First-principles data

BaPd4SnP2 (P4/mmm), neutral Pd-on-Sn antisite, 32-atom cell, from the pure elements | PBEsol | ΔE_f 1.8 eV
IrRuNbMg (F-43m), neutral antisite Mg on the Nb sublattice (Mg_Nb), 32 atoms per supercell, pure elements as reference | r2SCAN (remark: doubtful) | ΔE_f 1.3 eV
GaCrInF6 (C2), neutral F self-interstitial (F_i), 27 atoms per supercell, pure elements as reference | PBEsol | ΔE_f -3.5 eV
RbKAlF5 (Pmmm), neutral Rb interstitial, 32-atom cell, from the pure elements | MACE-MPA-0 (machine-learned potential) | ΔE_f 0.1 eV
AlInMg6 (P4/mmm), neutral In vacancy (V_In), 32 atoms per supercell, pure elements as reference | PBEsol (remark: doubtful) | ΔE_f 1.2 eV
Sn2MgO3 (Pmmn), neutral Mg self-interstitial (Mg_i), 24 atoms per supercell, pure elements as reference | r2SCAN+D3(BJ) | ΔE_f -0.5 eV
Al3Pd4Ti (R-3m), neutral Al vacancy (V_Al) (site 2 of 2), 32 atoms per supercell, pure elements as reference | HSE06 (remark: doubtful: it includes the strain energy of another functional's geometry) | ΔE_f 2.2 eV
Al2CuTa (P4/mmm), neutral antisite Al on the Cu sublattice (Al_Cu), 32 atoms per supercell, pure elements as reference | PBEsol | ΔE_f 0.2 eV
AlInCu2Pt2Ti2 (P-4m2), neutral Cu vacancy (V_Cu), 32 atoms per supercell, pure elements as reference | HSE06 (remark: doubtful: it includes the strain energy of another functional's geometry) | ΔE_f 0.3 eV
Ta3MgB8 (P6/mmm), neutral Ta vacancy (V_Ta) (site 2 of 2), 48 atoms per supercell, pure elements as reference | HSE06 (remark: doubtful: it includes the strain energy of another functional's geometry) | ΔE_f 2.5 eV
ZnSc2Mg (P4/mmm), neutral antisite Sc on the Zn sublattice (Sc_Zn), 32 atoms per supercell, pure elements as reference | LDA (remark: doubtful: it includes the strain energy of another functional's geometry) | ΔE_f 1.2 eV
Cd3Hg3S5Te (P3m1), neutral Cd vacancy (site 2 of 3), 36-atom cell, from the pure elements | HSE06 (remark: doubtful: it includes the strain energy of another functional's geometry) | ΔE_f 4.4 eV